DFT results

crystal, symmetry, theory, calculated energy band gap [eV]
Rb2Fe2O3F2, #155, DFT-PBE, 1.66